- Zr at the Σ5 (310)[001] symmetric tilt grain boundary in fcc Rh, substituting for Rh 1.8 Å from the boundary plane, one solute atom per 0.91 nm²: r²SCAN (remark: this method missed its lab check) segregation energy relative to a substitutional site in bulk Rh (negative = favorable segregation) -0.05 eV